| Crystal | Symmetry | Functional | Magnetisation μ_0M [T] | Spin polarization at the Fermi level [%] |
|---|---|---|---|---|
| Tl2ScPaTe4 | P2/m | r2SCAN+rVV10 | 0.089 | 99 |